DFT results

- GaNi2Al (Fm-3m), neutral Ga vacancy, 32-atom cell, from the pure elements: TPSS (remark: doubtful: it includes the strain energy of another functional's geometry) formation energy E_f 2.43 eV
- Hf5CN4 (R-3m), neutral Hf vacancy (site 3 of 3), 30-atom cell, from the pure elements: PET-OMAD-S (machine-learned potential) formation energy E_f 5.05 eV
- Ta3SnS6 (P63/mcm), neutral Sn-on-S antisite, 40-atom cell, from the pure elements: vdW-DF2 (remark: doubtful: it includes the strain energy of another functional's geometry) formation energy E_f 3.90 eV
- ThSc3As4 (Pm-3m), neutral Sc-on-Th antisite, 32-atom cell, from the pure elements: r2SCAN meta-GGA formation energy E_f -0.80 eV
- GaAl3O6 (Cm), neutral vacant O site (site 2 of 6), 30-atom supercell, referenced to the pure elements: MACE-MPA-0 (machine-learned potential) formation energy E_f 6.55 eV
- Zn3Hg2CdTe6 (P3m1), neutral vacant Hg site (site 1 of 2), 36-atom supercell, referenced to the pure elements: DFT (PBE) (remark: doubtful: it includes the strain energy of another functional's geometry) formation energy E_f 0.23 eV
- Al3AgTaTi (Amm2), neutral vacant Ta site, 36-atom supercell, referenced to the pure elements: DFT (PBE) formation energy E_f 0.80 eV
- post-perovskite PtCaO3, neutral vacant O site (4-fold site), 30-atom supercell, referenced to the pure elements: DFT (PBE) formation energy E_f 2.66 eV
- AlScYN3 (P1), neutral antisite Sc on the Y sublattice (site 2 of 2), 24-atom supercell, referenced to the pure elements: r2SCAN meta-GGA formation energy E_f -0.77 eV
- HfSeTe, neutral vacant Hf site in a sheet, 36-atom simulation cell, biaxially strained in-plane by +4.8%, relative to the pure elements: DFT (PBE) formation energy E_f 4.95 eV
- MoWSe2Te2 (P-6m2), neutral Mo self-interstitial, 24-atom supercell, referenced to the pure elements: rev-vdW-DF2 (remark: doubtful: the cells may differ in a second way, such as a distortion that only some of them made, so their differences needn't come from the stated change) formation energy E_f 3.01 eV
- 3C-SiC (F-43m), neutral Si vacancy, 54-atom cell, Si-rich: DFT (PBE) formation energy E_f 7.29 eV
- W3GeSi5 (Fmm2), neutral interstitial O, 27-atom supercell, referenced to the pure elements: r2SCAN+D3(BJ)-ATM (remark: doubtful: it includes the strain energy of another functional's geometry) formation energy E_f 1.63 eV
- WMoSe4 (P-6m2), neutral interstitial H, 24-atom supercell, referenced to the pure elements: PET-OMat-S+D3(BJ) (machine-learned potential) formation energy E_f 0.39 eV
- SnInPd (P3m1), neutral vacant Sn site, 27-atom supercell, referenced to the pure elements: DFT (PBE) formation energy E_f 0.43 eV
- NbTi2Hf2N5 (R3m), neutral vacant N site (site 1 of 5), 40-atom supercell, referenced to the pure elements: r2SCAN meta-GGA formation energy E_f 3.14 eV
- GeBi4Te7 (P-3m1), neutral vacant Bi site (site 1 of 2), 36-atom supercell, referenced to the pure elements: r2SCAN meta-GGA (remark: doubtful: it includes the strain energy of another functional's geometry) formation energy E_f 2.73 eV
- zinc-blende GaN (F-43m), neutral H interstitial, 32-atom cell, Ga-rich: AM05 (remark: doubtful: it includes the strain energy of another functional's geometry) formation energy E_f 2.87 eV
- Ca2NI (R-3m), neutral vacant I site, 28-atom supercell, referenced to the pure elements: DFT-LDA (remark: doubtful: it includes the strain energy of another functional's geometry) formation energy E_f 3.90 eV
- SiGe (P1), neutral vacant Ge site (site 2 of 5), 30-atom simulation cell, Ge-rich chemical potentials: PET-OMat-S (machine-learned potential) (remark: doubtful: a label or description may not fit the structure that was computed) formation energy E_f 2.83 eV
- MoSi2C3 (P3m1), neutral interstitial Cu, 24-atom supercell, referenced to the pure elements: PET-OMat-S (machine-learned potential) formation energy E_f 2.80 eV
- In6P5Sb (P1), neutral vacant In site (site 6 of 6), 36-atom supercell, referenced to the pure elements: rev-vdW-DF2 (remark: doubtful: it includes the strain energy of another functional's geometry) formation energy E_f 2.99 eV
- AlTi3N4 (P-43m), neutral antisite Ti on the Al sublattice, 32-atom supercell, referenced to the pure elements: r2SCAN meta-GGA formation energy E_f -1.54 eV
- GaAl6P7 (Cm), neutral Al vacancy (site 5 of 6), 42-atom cell, from the pure elements: PET-OMat-S (machine-learned potential) formation energy E_f 5.20 eV
- Ga2InNAs2 (P3m1), neutral interstitial O, 24-atom supercell, referenced to the pure elements: DFT (PBE) (remark: doubtful: it includes the strain energy of another functional's geometry) formation energy E_f -0.06 eV
- BiPtHf (I4mm), neutral Hf self-interstitial, 27-atom supercell, referenced to the pure elements: r2SCAN meta-GGA (remark: doubtful: it includes the strain energy of another functional's geometry) formation energy E_f 1.55 eV
- SnTiBa2O6 (Amm2), neutral antisite Sn on the Ti sublattice, 40-atom supercell, referenced to the pure elements: MACE-MPA-0+D3(BJ) (machine-learned potential) formation energy E_f 4.30 eV
- GaInSc2O6 (P-3m1), neutral vacant O site (next to 3 Ga and 1 Sc), 30-atom supercell, referenced to the pure elements: DFT (PBE) (remark: doubtful: it includes the strain energy of another functional's geometry) formation energy E_f 4.00 eV
- Al2AsSb (P1), neutral antisite Sb on the Al sublattice (site 2 of 6), 24-atom supercell, referenced to the pure elements: RPBE (remark: doubtful: it includes the strain energy of another functional's geometry) formation energy E_f 2.15 eV
- gamma-titanium monoaluminide, neutral antisite Ti on the Al sublattice, 32-atom simulation cell, Ti-rich chemical potentials: PET-OMat-S (machine-learned potential) formation energy E_f -0.03 eV
- ZnCdMgO3 (P3m1), neutral interstitial Li, 24-atom supercell, referenced to the pure elements: PBE+D3 (remark: doubtful: it includes the strain energy of another functional's geometry) formation energy E_f 1.01 eV
- ZrSnS2Se2 (Pm), neutral S-on-Se antisite (next to 2 Sn and 1 Zr), 24-atom cell, from the pure elements: PBE+D3(BJ) formation energy E_f -0.30 eV